Ta5Si (No. 65) by DFT (r2SCAN) → room-temperature resistivity 35.0 μΩ·cm
fcc Ce by DFT (r2SCAN) → room-temperature resistivity 16.0 μΩ·cm [lab value: Ce (fcc, Fm-3m): resistivity 75 μΩ cm (298 K)]
YPt2In (P63/mmc) by PBEsol+SOC → room-temperature resistivity 26.0 μΩ·cm
TaNb2Sn (P42/mmc) by DFT (r2SCAN) → room-temperature resistivity 130.0 μΩ·cm